Computed values

formula & space group & functional & remark & Weiss constant θ [K] \\
\hline
Fe3AlC & R-3m & r2SCAN & The state that began with all its spins parallel lies 82 meV per spin above this order in r2SCAN, which is far less than in the model. So its spins don't follow the model, and none of these values can be relied on & 22 \\
RuBr2Cl & Amm2 & r2SCAN & - & 23 \\
Zr2V3Mo & R-3m & r2SCAN & - & 12 \\
EuMgPd & Pnma & r2SCAN+U & - & 7.8 \\
T-lanthanum cuprate & I4/mmm & r2SCAN & - & -242 \\
MnGeO & Imm2 & r2SCAN & - & 76 \\
Zr4CoP & P4/mcc & r2SCAN & - & 14 \\
SrEuH2Br2 & P4mm & r2SCAN+U & - & -7.7 \\